Computed values

We ran r2SCAN+rVV10 on the polar Pca2₁ phase of Hf0.5Zr0.5O2 with 3.12 cat.% Lu and 3.12 cat.% Ta (unstressed, a single quasi-random Hf15Zr15LuTaO64 supercell, uniform P reversal in which polar and spacer layers trade places) (remark: not checked against measurements) and found that its E_reversed − E_initial (dopants fixed in place) is -0.1 meV per formula unit and its half of the polarisation reversal 2P_s along the c-axis is 53.6 μC/cm². We ran LDA on ZrO2 (Pca2₁) doped with Ge at 6.25% of the cation sublattice ((001) film, +2% biaxial strain, Zr30Ge2O64 SQS cell, homogeneous polarization switching with polar and spacer layers interchanged) (remark: not checked against measurements) and found that its E_reversed − E_initial (dopants fixed in place) is 0.0 meV per formula unit and its half of the polarisation reversal 2P_s along the c-axis is 40.1 μC/cm². We ran PBEsol on HfO2 (polar orthorhombic Pca2₁) doped with Sr on 3.12% of the cation sublattice and charge-balanced by vacancies on 1.56% of O sites ((001) film, +1% biaxial strain, Hf31SrO63 SQS cell, homogeneous polarization switching via the tetragonal phase) (remark: not checked against measurements; the tetragonal structure is no minimum here, so the path may pass by others) and found that its E_reversed − E_initial (dopants fixed in place) is 22.8 meV per formula unit and its half of the polarisation reversal 2P_s along the c-axis is 46.5 μC/cm². We ran LDA on polar orthorhombic (Pca21) Hf0.5Zr0.5O2 with Gd on 3.12% of the cation sites and Ta on 3.12% of the cation sites (stress-free, one quasi-random Hf15Zr15GdTaO64 cell, uniform polarization reversal with the polar and spacer layers swapping roles) (remark: not checked against measurements) and found that its E_reversed − E_initial (dopants fixed in place) is -0.4 meV per formula unit and its half of the polarisation reversal 2P_s along the c-axis is 56.2 μC/cm². We ran r2SCAN on Hf0.5Zr0.5O2 (polar orthorhombic Pca2₁) doped with Sc on 6.25% of the cation sublattice and charge-balanced by vacancies on 1.56% of O sites ((111) film, -3% biaxial strain, Hf15Zr15Sc2O63 SQS cell, homogeneous polarization switching via the tetragonal phase) (remark: not checked against measurements) and found that its E_reversed − E_initial (dopants fixed in place) is 2.5 meV per formula unit and its half of the polarisation reversal 2P_s along the c-axis is 52.5 μC/cm². We ran PBEsol on ZrO2 (Pca2₁) doped with Ti at 9.38% of the cation sublattice (unstressed, a single quasi-random Zr29Ti3O64 supercell, uniform P reversal in which polar and spacer layers trade places) (remark: not checked against measurements) and found that its E_reversed − E_initial (dopants fixed in place) is 0.2 meV per formula unit and its half of the polarisation reversal 2P_s along the c-axis is 50.3 μC/cm². When orthorhombic Pca21 HfO2 in which Ce occupies 12.5% of the cation sites as a cluster of neighbouring dopants (mechanically free Hf28Ce4O64 cell, single-domain switching, spacer layers turning polar and polar layers nonpolar) is calculated with PBEsol (remark: not checked against measurements), the E_reversed − E_initial (dopants fixed in place) is 9.3 meV per formula unit and the half of the polarisation reversal 2P_s along the c-axis is 47.8 μC/cm². We ran r2SCAN on polar orthorhombic (Pca21) HfO2 with La on 3.12% of the cation sites, Sc on 3.12% of the cation sites and compensating vacancies on 1.56% of the O sites (stress-free, one quasi-random Hf30LaScO63 cell, uniform polarization reversal with the polar and spacer layers swapping roles) (remark: not checked against measurements) and found that its E_reversed − E_initial (dopants fixed in place) is 15.9 meV per formula unit and its half of the polarisation reversal 2P_s along the c-axis is 47.0 μC/cm². When polar orthorhombic (Pca21) ZrO2 with Ga on 3.12% of the cation sites and Ta on 3.12% of the cation sites (stress-free, one quasi-random Zr30GaTaO64 cell, uniform polarization reversal with the polar and spacer layers swapping roles) is calculated with PBEsol (remark: not checked against measurements), the E_reversed − E_initial (dopants fixed in place) is -1.1 meV per formula unit and the half of the polarisation reversal 2P_s along the c-axis is 52.0 μC/cm². When HfO2 (polar orthorhombic Pca2₁) doped with La on 6.25% of the cation sublattice and charge-balanced by vacancies on 1.56% of O sites (unstressed, a single quasi-random Hf30La2O63 supercell, uniform P reversal in which polar and spacer layers trade places) is calculated with PBEsol (remark: not checked against measurements), the E_reversed − E_initial (dopants fixed in place) is 27.7 meV per formula unit and the half of the polarisation reversal 2P_s along the c-axis is 47.2 μC/cm². We ran r2SCAN+rVV10 on ZrO2 (polar orthorhombic Pca2₁) doped with Sc on 6.25% of the cation sublattice and charge-balanced by vacancies on 1.56% of O sites ((001) film, +3% biaxial strain, Zr30Sc2O63 SQS cell, homogeneous polarization switching via the tetragonal phase) (remark: not checked against measurements; the tetragonal structure is no minimum here, so the path may pass by others) and found that its E_reversed − E_initial (dopants fixed in place) is 5.2 meV per formula unit and its half of the polarisation reversal 2P_s along the c-axis is 37.5 μC/cm². When Hf0.5Zr0.5O2 (polar orthorhombic Pca2₁) doped with Ca on 3.12% of the cation sublattice and charge-balanced by vacancies on 1.56% of O sites (unstressed, a single quasi-random Zr16Hf15CaO63 supercell, uniform P reversal in which polar and spacer layers trade places) is calculated with r2SCAN+rVV10 (remark: not checked against measurements), the E_reversed − E_initial (dopants fixed in place) is 16.9 meV per formula unit and the half of the polarisation reversal 2P_s along the c-axis is 49.4 μC/cm². We ran r2SCAN on Hf0.5Zr0.5O2 (polar orthorhombic Pca2₁) doped with Y on 6.25% of the cation sublattice and charge-balanced by vacancies on 1.56% of O sites ((001) film, +2% biaxial strain, Hf15Zr15Y2O63 SQS cell, homogeneous polarization switching via the tetragonal phase) (remark: not checked against measurements; the tetragonal structure is no minimum here, so the path may pass by others) and found that its E_reversed − E_initial (dopants fixed in place) is 14.4 meV per formula unit and its half of the polarisation reversal 2P_s along the c-axis is 39.2 μC/cm². We ran r2SCAN+rVV10 on HfO2 (Pca2₁) doped with Ce at 18.8% of the cation sublattice (unstressed, a single quasi-random Hf26Ce6O64 supercell, uniform P reversal in which polar and spacer layers trade places) (remark: not checked against measurements) and found that its E_reversed − E_initial (dopants fixed in place) is 1.0 meV per formula unit and its half of the polarisation reversal 2P_s along the c-axis is 45.9 μC/cm². We ran LDA on HfO2 in the polar orthorhombic Pca2_1 structure with Sc replacing 6.25% of the cations and O vacancies on 1.56% (compensating) and 1.56% (uncompensated) of the O sites (unstressed, a single quasi-random Hf30Sc2O62 supercell, uniform P reversal in which polar and spacer layers trade places) (remark: not checked against measurements) and found that its E_reversed − E_initial (dopants fixed in place) is 9.9 meV per formula unit and its half of the polarisation reversal 2P_s along the c-axis is 56.6 μC/cm². We ran PBEsol on polar orthorhombic (Pca21) Hf0.5Zr0.5O2 with Cr on 6.25% of the cation sites and compensating vacancies on 1.56% of the O sites (stress-free, one quasi-random Hf15Zr15Cr2O63 cell, uniform polarization reversal with the polar and spacer layers swapping roles) (remark: not checked against measurements) and found that its E_reversed − E_initial (dopants fixed in place) is 17.3 meV per formula unit and its half of the polarisation reversal 2P_s along the c-axis is 47.5 μC/cm².